Relaxed structures from a DFT study of these cases:
- an O vacancy with added H near the interface of amorphous SiO2 on amorphous InGaZnO4
- an O vacancy near the interface of amorphous SiO2 on amorphous InGaZnO4

They can include metastable forms and reference structures, such as a clean host or a free molecule. Learned potentials proposed many of the starting structures, and made any amorphous part.

A periodic cell (Ga20HIn20O149Si35Zn20, charge +3), relaxed in r2SCAN:
245
Lattice="11 0 0 0 11 0 0 0 26.3236" pbc="T T T"
O 7.692 9.993 0.029
Si 9.387 10.045 0.07
O 6.899 1.839 0.268
O 9.885 0.501 0.368
O 1.16 7.558 0.393
Zn 8.963 2.108 0.606
O 4.879 3.648 0.586
Ga 6.345 0.171 0.687
O 2.259 2.518 0.744
Zn 0.306 5.626 0.695
O 2.29 10.51 0.744
O 9.411 6.036 0.861
O 6.442 7.413 1.006
O 9.866 8.995 1.222
In 5.855 5.432 1.347
In 8.537 7.475 1.95
Zn 2.789 3.849 2.096
Ga 0.544 8.587 2.122
In 1.859 0.934 2.191
O 8.94 3.162 2.207
O 0.895 4.697 2.283
O 6.123 10.826 2.421
O 4.087 5.226 2.622
O 2.201 8.189 2.905
Ga 10.559 3.525 2.955
Zn 4.959 9.415 3.141
O 0.639 10.242 3.1
O 5.866 2.698 3.189
O 10.52 7.322 3.158
O 3.455 10.714 3.246
O 0.352 1.924 3.27
O 6.754 5.455 3.348
O 3.033 2.418 3.513
Zn 7.74 2.439 3.503
Zn 3.365 6.809 3.586
O 7.932 8.54 3.597
Ga 5.309 4.324 3.806
In 4.867 1.102 4.013
Zn 7.389 10.328 3.974
Zn 0.535 5.872 4.099
Ga 2.157 9.698 4.109
O 4.892 7.855 4.183
O 8.475 0.831 4.378
O 10.225 4.397 4.593
Zn 6.609 7.195 4.565
In 10.612 0.552 4.682
In 9.635 8.115 4.927
O 2.251 6.025 4.969
O 5.731 10.437 4.999
Ga 2.51 2.126 5.288
O 1.725 0.463 5.394
O 7.206 3.097 5.543
O 4.743 4.592 5.498
In 8.305 4.821 5.525
O 8.177 6.804 5.574
O 2.642 8.913 5.691
O 10.581 9.72 5.689
O 4.264 1.856 5.947
O 0.014 6.908 6.1
Zn 4.794 9.029 6.081
O 1.84 3.51 6.337
Ga 3.109 4.956 6.329
O 10.169 1.803 6.374
In 8.051 1.334 6.517
Zn 10.86 3.618 6.463
Ga 1.772 7.457 6.483
Ga 5.566 3.44 6.791
O 6.09 7.883 7.046
O 8.159 10.373 7.176
O 9.434 4.766 7.337
In 1.975 10.403 7.277
O 2.941 6.377 7.443
O 6.14 1.732 7.627
O 6.618 4.833 7.62
Zn 10.025 9.741 7.586
Ga 4.473 0.895 7.715
Ga 10.087 6.527 7.699
O 4.162 10.084 7.653
O 3.988 3.878 7.921
Ga 7.423 8.828 7.859
O 2.689 1.243 8.144
O 9.128 8.031 8.106
O 1.426 8.524 8.105
Zn 5.683 6.562 8.436
Zn 10.38 1.591 8.473
O 8.503 2.212 8.502
Ga 2.37 3 8.48
O 0.269 10.899 8.463
Ga 7.93 4.017 8.685
O 0.522 3.201 8.787
O 0.401 6.04 8.88
In 2.281 6.972 9.415
Ga 6.722 1.478 9.49
O 4.321 7.626 9.526
O 6.868 9.229 9.581
O 4.961 0.723 9.714
Ga 10.761 4.57 9.797
In 4.748 9.598 9.823
O 6.581 3.314 9.938
Zn 4.787 4.09 9.9
O 8.934 4.936 9.949
Zn 0.87 9.679 10.052
O 3.085 3.021 10.258
O 6.293 6.151 10.414
O 3.489 5.539 10.594
O 2.8 10.133 10.758
O 7.634 0.755 10.893
O 10.279 10.44 10.881
In 3.102 1.131 11.044
In 8.34 9.71 10.971
O 1.35 8.024 11.066
Ga 7.925 5.895 11.247
Ga 4.772 6.744 11.331
O 9.763 2.597 11.433
O 0.536 4.982 11.406
Zn 2.36 4.271 11.567
O 8.961 7.355 11.667
Ga 10.564 0.974 11.901
In 7.731 2.683 11.882
O 1.26 1.676 12.012
O 4.782 8.554 12.013
O 5.683 2.562 12.354
In 0.134 6.953 12.375
O 7.601 4.684 12.598
Zn 10.534 3.901 12.694
In 2.698 8.968 12.736
O 7.599 9.536 12.893
O 3.591 1.146 13.098
O 4.584 5.778 13.076
O 2.196 6.916 13.367
O 9.916 0.115 13.461
Si 5.103 1.579 13.547
O 2.482 4.218 13.492
Ga 5.769 9.239 13.521
O 5.936 0.183 13.646
Zn 8.521 7.935 13.576
O 10.221 5.576 13.688
O 10.412 8.448 13.713
O 1.374 10.217 13.732
Zn 7.907 0.246 13.88
In 5.953 4.267 13.924
Si 3.129 5.685 13.894
In 1.907 2.107 14.036
O 8.219 2.171 14.066
O 10.855 2.739 14.18
Si 10.852 9.941 14.161
O 6.623 7.757 14.362
O 4.086 9.242 14.49
O 5.107 2.568 14.798
Si 9.471 2.627 15.03
Si 9.763 5.544 15.24
O 8.647 6.729 15.442
O 3.437 5.741 15.48
O 9.12 4.108 15.599
O 6.371 5.334 15.566
Si 6.99 6.779 15.616
O 10.445 10.097 15.741
O 2.096 2.127 16.015
Si 4.06 9.749 16.046
O 0.044 5.824 16.171
O 5.415 10.617 16.228
O 9.748 1.627 16.265
O 2.771 10.617 16.445
O 7.944 10.825 16.372
Si 9.55 0.074 16.655
O 4.431 3.805 17.017
Si 3.611 5.17 16.988
O 6.621 7.494 17.016
Si 2.502 1.077 17.134
O 4.184 8.541 17.105
Si 6.555 0.244 17.151
O 6.36 1.838 17.325
O 2.12 4.962 17.61
Si 0.641 5.604 17.639
Si 5.233 7.565 17.843
Si 5.013 2.588 17.866
O 3.842 1.476 17.985
O 4.442 6.173 17.965
O 1.327 0.939 18.242
O 9.921 10.847 18.206
O 0.743 7.08 18.318
O 10.64 4.681 18.528
O 6.546 10.59 18.64
Si 10.96 0.775 19.046
O 10.169 2.166 19.3
O 5.431 3.183 19.335
O 5.726 8.14 19.301
Si 1.336 7.453 19.749
O 2.783 8.199 19.673
Si 10.415 3.678 19.762
Si 5.971 9.663 19.8
O 4.521 10.098 20.418
O 0.297 0.103 20.48
O 3.165 3.928 20.463
O 0.337 8.453 20.54
Si 4.762 3.913 20.581
O 1.579 6.12 20.621
O 0.692 3.654 20.744
O 9.175 4.187 20.716
O 5.165 5.488 20.772
Si 3.467 8.98 20.905
Si 1.885 4.629 21.122
O 6.958 9.782 21.101
Si 0.715 9.818 21.33
O 2.298 9.732 21.735
O 5.157 3.144 21.95
O 4.247 7.883 21.897
Si 5.101 6.481 22.02
Si 8.969 3.963 22.29
O 6.625 6.958 22.277
O 7.72 3.002 22.587
Si 6.903 10.442 22.56
O 6.191 0.859 22.674
O 2.08 4.805 22.734
O 10.93 9.871 22.738
O 9.053 8.025 22.763
Si 6.234 2.461 22.909
O 10.313 3.466 23.019
O 8.638 5.4 23.091
Si 7.968 6.899 23.128
H 5.313 8.907 23.07
O 8.363 10.51 23.222
O 4.527 5.68 23.344
Si 9.563 9.433 23.415
O 6.02 9.373 23.568
Si 3.111 5.094 23.916
O 5.827 2.796 24.432
Si 10.761 3.445 24.581
O 7.631 7.033 24.718
O 0.963 2.391 24.773
O 3.159 3.776 24.846
O 2.624 6.408 24.844
O 9.834 9.315 25
O 3.217 0.993 25.1
O 2.917 9.067 25.072
O 0.065 4.966 25.155
O 9.363 3.142 25.363
In 8.795 5.238 25.436
Si 2.438 2.42 25.454
Si 2.174 7.742 25.536
In 6.416 8.512 25.58
Si 3.318 10.544 25.869
Si 6.093 3.153 25.983
O 7.021 4.502 26.122
O 4.943 10.221 26.135

A periodic cell (Ga20HIn20O149Si35Zn20, charge +3), relaxed in r2SCAN:
245
Lattice="11 0 0 0 11 0 0 0 26.3236" pbc="T T T"
O 7.721 9.995 0.121
Si 9.4 10.077 0.08
O 6.888 1.852 0.296
O 1.16 7.541 0.346
O 9.93 0.516 0.433
Zn 8.944 2.109 0.599
O 4.854 3.663 0.574
Ga 6.365 0.167 0.688
O 2.245 2.49 0.748
Zn 0.283 5.639 0.668
O 2.428 10.455 0.816
O 9.39 6.018 0.89
O 6.436 7.452 0.912
O 9.887 8.99 1.211
In 5.815 5.481 1.258
H 2.63 9.724 1.458
In 8.475 7.507 1.871
Zn 2.764 3.908 2.064
O 8.911 3.172 2.201
Ga 0.483 8.6 2.158
In 1.819 1.063 2.268
O 0.868 4.711 2.272
O 6.1 10.884 2.436
O 4.038 5.304 2.568
O 2.277 8.384 2.724
Ga 10.502 3.586 2.96
O 0.634 10.317 3.068
O 5.842 2.769 3.181
O 10.553 7.35 3.197
Zn 4.967 9.48 3.182
O 3.432 10.802 3.231
O 0.311 2.001 3.339
O 6.699 5.523 3.254
O 3.01 2.491 3.517
Zn 7.713 2.495 3.513
Zn 3.313 6.906 3.517
O 7.927 8.569 3.549
Ga 5.266 4.405 3.751
In 4.878 1.164 4.001
Zn 7.383 10.354 3.965
Zn 0.5 5.868 4.139
Ga 2.13 9.814 4.132
O 4.856 7.898 4.177
O 8.444 0.865 4.387
Zn 6.587 7.204 4.448
O 10.168 4.436 4.609
In 10.568 0.589 4.697
O 2.244 6.1 4.921
In 9.59 8.124 4.931
O 5.708 10.465 4.99
Ga 2.505 2.167 5.3
O 1.717 0.493 5.378
O 7.19 3.112 5.537
O 4.737 4.635 5.468
O 8.109 6.833 5.532
In 8.253 4.856 5.62
O 2.609 8.94 5.653
O 10.572 9.734 5.656
O 4.266 1.897 5.932
O 10.99 6.923 6.102
Zn 4.803 9.037 6.087
O 1.828 3.571 6.306
Ga 3.104 5.008 6.29
O 10.156 1.826 6.391
In 8.034 1.358 6.531
Zn 10.846 3.642 6.464
Ga 1.745 7.494 6.467
Ga 5.544 3.458 6.766
O 6.08 7.914 7.082
O 8.159 10.385 7.156
In 1.969 10.426 7.285
O 9.445 4.795 7.364
O 2.913 6.411 7.417
O 6.128 1.752 7.629
O 6.639 4.84 7.595
Zn 10.027 9.762 7.571
O 4.14 10.1 7.639
Ga 4.467 0.909 7.715
Ga 10.101 6.553 7.724
O 3.982 3.919 7.904
Ga 7.422 8.856 7.875
O 2.68 1.289 8.082
O 9.128 8.054 8.089
O 1.409 8.543 8.09
Zn 10.373 1.609 8.494
O 8.494 2.227 8.511
Ga 2.373 3.036 8.479
Zn 5.699 6.584 8.456
O 0.264 10.917 8.462
Ga 7.913 4.023 8.715
O 0.522 3.223 8.777
O 0.404 6.059 8.902
In 2.281 6.992 9.41
Ga 6.7 1.494 9.503
O 4.316 7.636 9.526
O 6.871 9.253 9.597
O 4.941 0.732 9.703
Ga 10.758 4.58 9.806
In 4.746 9.605 9.838
O 6.561 3.329 9.94
Zn 4.778 4.107 9.903
O 8.931 4.944 9.961
Zn 0.866 9.694 10.078
O 3.085 3.023 10.251
O 6.293 6.16 10.416
O 3.484 5.546 10.588
O 2.796 10.144 10.751
O 7.618 0.762 10.891
O 10.273 10.461 10.88
In 8.334 9.729 11.008
In 3.097 1.14 11.065
O 1.354 8.029 11.073
Ga 7.921 5.893 11.269
Ga 4.768 6.744 11.341
O 9.759 2.593 11.441
O 0.54 4.978 11.411
Zn 2.365 4.274 11.573
O 8.959 7.354 11.676
Ga 10.567 0.978 11.929
In 7.732 2.658 11.923
O 1.261 1.69 12.023
O 4.784 8.557 12.013
O 5.676 2.539 12.352
In 0.143 6.946 12.385
O 7.584 4.67 12.6
Zn 10.546 3.89 12.704
In 2.707 8.962 12.759
O 7.609 9.534 12.93
O 3.588 1.126 13.108
O 4.581 5.769 13.072
O 2.2 6.906 13.381
O 9.911 0.102 13.471
O 2.482 4.209 13.495
Ga 5.776 9.223 13.54
Si 5.101 1.563 13.553
Zn 8.532 7.921 13.593
O 5.935 0.172 13.659
O 10.218 5.564 13.684
O 10.424 8.441 13.715
O 1.375 10.221 13.721
In 5.943 4.26 13.938
Si 3.134 5.673 13.909
Zn 7.901 0.22 13.985
In 1.915 2.1 14.061
O 8.22 2.154 14.085
O 10.855 2.719 14.185
Si 10.858 9.935 14.167
O 6.624 7.721 14.35
O 4.096 9.211 14.498
O 5.095 2.562 14.796
Si 9.476 2.611 15.047
Si 9.773 5.53 15.243
O 8.658 6.718 15.438
O 3.469 5.704 15.487
O 9.126 4.096 15.602
O 6.391 5.311 15.576
Si 6.999 6.761 15.62
O 10.462 10.086 15.746
O 2.093 2.094 16.037
Si 4.078 9.71 16.064
O 0.064 5.797 16.158
O 5.442 10.565 16.234
O 9.755 1.608 16.277
O 2.788 10.586 16.434
O 7.959 10.803 16.365
Si 9.565 0.053 16.674
O 4.438 3.769 17.044
Si 3.635 5.145 17.008
O 6.637 7.487 17.009
Si 2.512 1.033 17.146
O 4.196 8.498 17.113
Si 6.566 0.196 17.179
O 6.363 1.792 17.324
O 2.136 4.968 17.613
Si 0.645 5.585 17.639
Si 5.024 2.544 17.887
Si 5.261 7.541 17.863
O 3.852 1.432 17.989
O 4.484 6.139 17.974
O 1.339 0.872 18.247
O 9.93 10.809 18.219
O 0.701 7.062 18.313
O 10.655 4.631 18.505
O 6.569 10.54 18.657
Si 10.978 0.726 19.069
O 10.197 2.123 19.291
O 5.77 8.1 19.311
O 5.452 3.112 19.358
O 2.747 8.198 19.624
Si 1.312 7.448 19.738
Si 10.436 3.636 19.75
Si 6.004 9.622 19.849
O 3.2 3.985 20.404
O 4.526 10.03 20.402
O 0.32 0.075 20.507
O 0.32 8.442 20.545
Si 4.79 3.866 20.598
O 1.538 6.108 20.608
O 0.722 3.623 20.723
O 9.184 4.133 20.686
O 5.305 5.393 20.818
Si 3.484 8.9 20.888
Si 1.902 4.625 21.083
O 6.967 9.754 21.142
Si 0.751 9.783 21.351
O 2.33 9.667 21.735
O 4.171 7.711 21.791
O 5.073 3.047 21.968
Si 5.147 6.444 22.022
Si 8.944 3.954 22.26
O 6.651 6.953 22.303
O 7.651 3.062 22.579
Si 6.91 10.368 22.646
O 6.217 0.823 22.686
O 2.107 4.761 22.7
O 9.085 8.058 22.762
O 0.016 9.838 22.787
Si 6.205 2.409 22.906
O 10.276 3.415 23.003
O 8.702 5.414 23.026
Si 8.021 6.908 23.103
O 8.462 10.596 23.111
O 4.57 5.614 23.351
Si 9.586 9.482 23.39
O 6.164 9.374 23.677
Si 3.141 5.048 23.875
O 5.794 2.748 24.444
Si 10.718 3.431 24.559
O 7.749 6.983 24.716
O 0.91 2.37 24.789
O 3.129 3.739 24.839
O 2.63 6.371 24.792
O 9.813 9.375 24.998
O 3.095 0.934 25.12
O 0.04 4.948 25.142
O 2.891 9.051 25.082
Si 2.385 2.409 25.445
O 9.328 3.137 25.359
In 8.787 5.238 25.424
In 6.506 8.523 25.447
Si 2.157 7.692 25.472
Si 3.391 10.498 25.785
Si 6.074 3.148 25.975
O 7.001 4.499 26.101
O 4.949 10.249 26.157

A periodic cell (Ga20HIn20O149Si35Zn20, charge +3), relaxed in r2SCAN:
245
Lattice="11 0 0 0 11 0 0 0 26.3236" pbc="T T T"
O 6.972 1.711 0.149
Si 9.338 9.986 0.12
O 7.649 9.746 0.232
O 5.324 7.234 0.407
O 4.869 3.339 0.509
O 1.31 7.452 0.467
O 9.747 0.429 0.575
Zn 8.938 2.102 0.624
Zn 0.35 5.558 0.631
Ga 6.373 0.097 0.702
O 2.138 2.522 0.762
O 2.183 10.454 0.776
O 9.413 5.892 0.866
In 5.617 5.23 1.11
O 10.063 8.913 1.129
H 5.19 7.632 1.309
In 8.911 7.403 2.008
Ga 0.707 8.664 2.077
In 1.786 0.938 2.19
O 8.907 3.126 2.248
Zn 2.605 3.794 2.18
O 0.811 4.708 2.323
O 3.972 5.094 2.538
O 6.117 10.935 2.462
Ga 10.491 3.537 3.015
O 6.661 5.379 2.982
O 2.276 8.285 2.964
Zn 4.82 9.505 3.023
O 5.08 7.69 3.094
O 5.872 2.671 3.231
O 10.67 7.377 3.215
O 0.645 10.272 3.155
O 3.404 10.804 3.244
O 0.341 1.959 3.352
Zn 3.373 6.789 3.412
O 8.048 8.583 3.412
O 3.008 2.427 3.578
Zn 7.736 2.424 3.562
Ga 5.274 4.315 3.702
Zn 7.359 10.303 3.903
In 4.866 1.093 4.024
Zn 6.645 7.143 3.997
Zn 0.572 5.853 4.147
Ga 2.172 9.769 4.193
O 8.438 0.779 4.455
In 10.592 0.536 4.697
O 10.191 4.426 4.65
O 2.357 6.057 4.924
O 5.642 10.231 4.89
In 9.62 8.091 4.968
Ga 2.52 2.099 5.337
O 8.037 6.789 5.258
O 4.82 4.594 5.446
O 1.74 0.419 5.461
O 7.254 3.086 5.566
In 8.254 4.87 5.711
O 2.827 8.899 5.687
O 10.569 9.704 5.705
O 4.295 1.817 5.972
O 0.08 6.887 6.071
Ga 3.19 4.962 6.297
Zn 4.871 9.107 6.259
O 10.219 1.788 6.415
O 1.883 3.529 6.364
Zn 10.877 3.62 6.441
Ga 1.87 7.455 6.425
In 8.102 1.345 6.57
Ga 5.619 3.432 6.763
O 6.126 7.915 7.13
In 2.023 10.399 7.35
O 8.193 10.413 7.302
O 9.515 4.805 7.382
O 2.999 6.368 7.433
O 6.714 4.837 7.583
Zn 10.073 9.747 7.609
O 6.176 1.737 7.657
Ga 10.226 6.541 7.719
Ga 4.487 0.95 7.8
O 4.181 10.132 7.766
O 4.058 3.879 7.902
Ga 7.466 8.851 7.938
O 9.16 8.001 7.965
O 1.439 8.492 8.021
O 2.693 1.285 8.164
Zn 10.429 1.592 8.519
O 8.549 2.242 8.543
Ga 2.39 3.054 8.47
Zn 5.704 6.607 8.493
O 0.309 10.881 8.526
Ga 7.96 4.034 8.745
O 0.543 3.215 8.82
O 0.472 6.039 8.932
In 2.314 7.023 9.407
Ga 6.757 1.512 9.523
O 4.332 7.685 9.559
O 6.918 9.221 9.667
O 4.985 0.772 9.767
Ga 10.783 4.574 9.839
Zn 4.807 4.117 9.915
In 4.798 9.641 9.93
O 6.6 3.349 9.953
O 8.962 4.985 9.977
Zn 0.882 9.76 10.171
O 3.102 3.067 10.251
O 6.301 6.171 10.423
O 3.51 5.573 10.589
O 2.818 10.181 10.806
O 7.642 0.787 10.934
O 10.279 10.52 10.929
In 3.102 1.188 11.07
O 1.36 8.066 11.066
In 8.357 9.761 11.078
Ga 7.936 5.928 11.277
O 0.554 5.015 11.439
Ga 4.781 6.771 11.357
O 9.766 2.651 11.465
Zn 2.381 4.313 11.577
O 8.962 7.4 11.689
In 7.739 2.696 11.95
Ga 10.567 1.04 11.972
O 1.268 1.738 12.038
O 4.81 8.59 12.036
O 5.679 2.582 12.361
In 0.153 6.989 12.39
O 7.588 4.714 12.613
Zn 10.556 3.943 12.734
In 2.717 9.01 12.786
O 7.63 9.567 12.999
O 3.591 1.164 13.116
O 4.585 5.804 13.081
O 2.208 6.948 13.377
O 9.915 0.153 13.508
O 2.486 4.248 13.502
Si 5.104 1.597 13.558
Zn 8.543 7.94 13.625
Ga 5.785 9.255 13.572
O 5.937 0.206 13.661
O 10.212 5.619 13.696
O 10.434 8.486 13.723
O 1.377 10.267 13.745
In 5.943 4.291 13.946
Si 3.135 5.713 13.912
Zn 7.899 0.26 14.042
In 1.923 2.138 14.074
O 8.22 2.197 14.105
O 10.859 2.758 14.201
Si 10.86 9.978 14.191
O 6.604 7.721 14.341
O 4.09 9.248 14.512
O 5.102 2.589 14.804
Si 9.479 2.653 15.064
Si 9.77 5.576 15.255
O 8.648 6.759 15.446
O 3.463 5.752 15.488
O 9.132 4.139 15.615
O 6.399 5.323 15.592
Si 6.985 6.782 15.623
O 10.457 10.118 15.771
O 2.082 2.125 16.049
Si 4.061 9.741 16.081
O 0.058 5.852 16.166
O 5.434 10.586 16.238
O 9.753 1.646 16.292
O 7.952 10.846 16.365
O 2.777 10.621 16.461
Si 9.56 0.093 16.692
O 4.41 3.786 17.01
Si 3.616 5.167 17.001
O 6.611 7.52 16.999
O 4.17 8.519 17.117
Si 6.554 0.222 17.186
Si 2.494 1.072 17.169
O 6.346 1.816 17.331
O 2.119 4.99 17.603
Si 0.638 5.625 17.647
Si 5.009 2.584 17.878
Si 5.237 7.556 17.858
O 3.836 1.473 18.008
O 4.471 6.149 17.97
O 9.91 10.859 18.241
O 1.312 0.926 18.263
O 0.709 7.097 18.322
O 10.645 4.672 18.506
O 6.559 10.547 18.652
Si 10.953 0.783 19.093
O 10.16 2.177 19.312
O 5.446 3.202 19.321
O 5.75 8.099 19.301
O 2.748 8.203 19.653
Si 10.431 3.689 19.763
Si 1.295 7.486 19.757
Si 6.003 9.613 19.838
O 3.198 4.114 20.359
O 4.538 10.036 20.413
O 0.299 0.138 20.532
O 0.304 8.51 20.521
Si 4.782 3.954 20.563
O 0.735 3.641 20.709
O 9.206 4.237 20.71
O 1.462 6.154 20.654
O 5.335 5.462 20.822
Si 3.477 8.929 20.91
Si 1.888 4.672 21.088
O 7.001 9.686 21.102
Si 0.738 9.833 21.356
O 2.318 9.72 21.725
O 4.151 7.741 21.825
O 5.041 3.102 21.912
Si 5.127 6.474 22.052
Si 8.933 4.009 22.273
O 6.254 0.86 22.41
O 6.611 7.003 22.399
O 7.627 3.125 22.531
Si 6.919 10.405 22.557
O 2.103 4.75 22.701
Si 6.193 2.41 22.784
O 9.043 8.071 22.825
O 10.996 9.847 22.787
O 10.252 3.444 23.011
O 8.458 10.637 23.048
O 8.66 5.442 23.11
Si 7.975 6.944 23.203
O 4.552 5.615 23.352
Si 9.56 9.518 23.387
O 6.115 9.525 23.641
Si 3.122 5.057 23.887
O 5.781 2.6 24.336
Si 10.742 3.417 24.557
O 0.947 2.369 24.75
O 2.605 6.379 24.777
O 7.667 7.02 24.82
O 3.126 3.772 24.874
O 9.752 9.435 24.987
O 0.047 4.939 25.13
O 2.923 9.053 25.117
O 3.164 0.973 25.181
O 9.367 3.107 25.381
In 8.741 5.176 25.407
In 6.272 8.55 25.358
Si 2.405 2.414 25.473
Si 2.269 7.683 25.563
Si 6.09 2.967 25.861
Si 3.272 10.52 25.931
O 6.927 4.395 25.975
O 4.875 10.23 26.274

A periodic cell (Ga20HIn20O149Si35Zn20, charge +1), relaxed in r2SCAN:
245
Lattice="11 0 0 0 11 0 0 0 26.3236" pbc="T T T"
O 7.619 10.088 0.147
Si 9.322 10.091 0.149
O 6.663 1.966 0.362
O 9.82 0.537 0.533
O 4.444 3.653 0.516
O 1.365 7.387 0.532
O 4.393 10.63 0.484
Zn 8.804 2.102 0.629
Zn 0.344 5.672 0.608
In 4.937 6.018 0.648
Ga 6.286 0.242 0.734
O 2.025 2.384 0.655
O 1.755 10.32 0.738
O 6.583 7.478 1
O 9.456 5.925 1.132
O 9.863 8.963 1.199
H 4.082 10.611 1.463
Zn 2.978 3.772 1.916
Ga 0.711 8.637 1.951
In 1.658 0.941 2.127
In 8.526 7.438 2.09
O 8.992 3.199 2.192
O 1.035 4.687 2.205
O 6.25 10.926 2.496
O 4.295 5.371 2.586
Ga 10.629 3.62 2.885
O 2.359 8.28 2.878
O 3.581 10.738 2.995
O 10.692 7.416 3.133
O 6.001 2.887 3.165
O 0.662 10.248 3.164
O 0.365 2.014 3.341
Zn 5.162 9.45 3.265
O 3.083 2.389 3.366
Zn 7.838 2.501 3.554
Zn 3.531 6.913 3.567
Ga 5.615 4.614 3.675
O 8.059 8.575 3.783
In 4.944 1.237 3.865
O 7.132 5.673 3.868
Zn 0.731 5.931 3.924
Ga 2.288 9.774 4.025
Zn 7.483 10.373 4.086
O 5.058 7.901 4.294
O 8.573 0.882 4.413
O 10.344 4.52 4.529
In 10.705 0.605 4.726
O 2.377 6.119 4.912
In 9.907 8.232 4.888
Zn 6.805 7.35 5.003
O 5.744 10.558 4.992
Ga 2.609 2.213 5.17
O 1.885 0.521 5.288
O 4.843 4.633 5.38
In 8.426 4.974 5.43
O 7.357 3.164 5.58
O 2.725 9.003 5.648
O 4.366 1.936 5.844
O 10.741 9.83 5.823
O 8.584 6.984 5.956
O 0.188 7.008 6.108
Zn 4.825 9.103 6.059
O 1.939 3.582 6.229
Ga 3.228 5.015 6.222
O 10.289 1.883 6.384
Zn 10.952 3.718 6.368
In 8.154 1.405 6.524
Ga 1.912 7.522 6.464
Ga 5.669 3.496 6.665
O 6.196 7.907 6.965
O 8.211 10.41 7.131
In 2.002 10.482 7.195
O 9.503 4.789 7.315
O 3.06 6.405 7.402
Ga 4.548 0.95 7.601
O 6.21 1.774 7.594
O 6.655 4.894 7.618
Ga 10.032 6.655 7.552
O 4.238 10.137 7.618
Zn 10.067 9.843 7.671
Ga 7.526 8.848 7.835
O 4.08 3.916 7.855
O 2.772 1.306 8.032
O 1.605 8.618 8.125
O 9.223 8.162 8.325
Ga 2.47 3.055 8.411
Zn 5.716 6.572 8.392
Zn 10.493 1.701 8.451
O 8.585 2.237 8.496
O 0.369 10.997 8.476
Ga 8.001 4.043 8.618
O 0.637 3.308 8.725
O 0.394 6.193 8.798
In 2.338 6.981 9.368
Ga 6.77 1.478 9.456
O 4.396 7.636 9.486
O 6.876 9.232 9.524
O 5.007 0.749 9.679
Ga 10.826 4.699 9.669
In 4.773 9.626 9.749
Zn 4.867 4.11 9.812
O 6.652 3.317 9.908
O 8.988 4.907 9.938
Zn 0.981 9.657 9.988
O 3.167 3.03 10.208
O 6.339 6.143 10.403
O 3.538 5.551 10.548
O 7.697 0.712 10.84
O 2.876 10.14 10.75
O 10.352 10.35 10.832
In 8.409 9.622 10.875
In 3.197 1.145 11.012
O 1.442 8.007 11.067
Ga 7.973 5.864 11.218
O 0.594 4.974 11.324
Ga 4.818 6.738 11.306
O 9.828 2.523 11.394
Zn 2.422 4.27 11.515
O 9.009 7.323 11.634
Ga 10.634 0.903 11.824
In 7.797 2.671 11.814
O 1.327 1.623 11.971
O 4.809 8.514 12.024
O 5.76 2.5 12.336
In 0.195 6.91 12.332
Zn 10.633 3.833 12.61
O 7.641 4.655 12.569
In 2.747 8.939 12.733
O 7.62 9.48 12.792
O 3.657 1.119 13.082
O 4.621 5.735 13.056
O 9.973 0.061 13.387
O 2.515 4.177 13.447
O 2.238 6.875 13.373
Si 5.171 1.542 13.542
Zn 8.563 7.905 13.536
Ga 5.812 9.201 13.516
O 10.266 5.502 13.618
O 5.988 0.136 13.662
Zn 7.963 0.215 13.673
O 10.456 8.393 13.66
O 1.412 10.169 13.75
In 6.008 4.239 13.897
Si 3.171 5.637 13.884
In 1.954 2.049 14.007
O 8.272 2.107 13.989
O 10.907 2.683 14.139
Si 10.874 9.887 14.125
O 6.711 7.769 14.391
O 4.15 9.209 14.51
O 5.174 2.546 14.782
Si 9.514 2.541 14.972
Si 9.807 5.455 15.171
O 8.709 6.652 15.405
O 9.143 4.026 15.526
O 6.402 5.321 15.536
O 3.483 5.667 15.471
Si 7.059 6.748 15.623
O 10.369 10.004 15.673
O 2.142 2.039 15.988
O 0.101 5.699 16.093
Si 4.125 9.697 16.076
O 9.76 1.523 16.2
O 5.44 10.61 16.297
O 2.809 10.534 16.457
O 7.935 10.758 16.556
Si 9.543 10.984 16.657
O 4.429 3.751 17.044
Si 3.649 5.144 17.003
O 6.711 7.434 17.043
Si 2.542 1.002 17.126
O 4.271 8.475 17.113
Si 6.545 0.202 17.297
O 6.368 1.807 17.439
O 2.15 5.014 17.623
Si 0.62 5.533 17.603
Si 5.005 2.558 17.94
Si 5.321 7.514 17.879
O 3.853 1.425 17.998
O 4.53 6.117 17.964
O 1.375 0.864 18.229
O 10.032 10.691 18.161
O 0.539 7.011 18.276
O 10.653 4.524 18.429
O 6.448 10.565 18.792
Si 0.008 0.66 19.018
O 10.165 2.024 19.165
O 5.779 8.078 19.341
O 5.343 3.164 19.416
Si 10.396 3.522 19.668
Si 1.087 7.392 19.732
O 2.572 8.046 19.651
Si 5.851 9.6 19.934
O 4.311 9.915 20.35
O 3.135 4.222 20.418
O 0.328 0.062 20.48
O 9.098 3.949 20.548
O 0.126 8.449 20.496
O 0.683 3.491 20.648
O 1.173 6.046 20.611
Si 4.697 3.923 20.666
Si 3.312 8.775 20.898
O 5.378 5.375 20.97
Si 1.73 4.618 21.081
Si 0.614 9.745 21.349
O 6.669 9.75 21.325
O 4.039 7.623 21.799
O 2.17 9.534 21.76
O 4.845 3.015 22
Si 8.769 3.96 22.121
Si 5.014 6.391 22.174
O 7.428 3.145 22.483
O 8.591 5.507 22.579
O 1.859 4.726 22.686
O 6.412 7.014 22.688
O 10.833 9.876 22.747
O 6.041 0.886 22.829
O 8.846 8.153 22.779
Si 6.736 10.435 22.805
Si 6.025 2.487 22.964
O 10.032 3.417 22.975
Si 7.956 6.859 23.113
O 8.321 10.689 23.104
O 4.326 5.503 23.383
Si 9.42 9.549 23.397
Si 2.876 4.944 23.899
O 6.076 9.546 23.998
O 5.689 2.913 24.492
Si 10.416 3.392 24.546
O 2.867 3.52 24.692
O 0.571 2.281 24.768
O 2.357 6.185 24.84
O 7.915 6.806 24.755
O 2.748 0.738 25.033
O 9.619 9.444 25.003
O 10.753 4.851 25.211
O 8.983 3.086 25.311
O 3.041 8.864 25.324
Si 2.086 2.242 25.357
In 6.739 8.392 25.493
In 8.57 5.119 25.84
Si 2.709 7.346 25.918
Si 2.896 10.385 25.935
Si 5.795 3.255 26.073
O 6.604 4.672 26.291
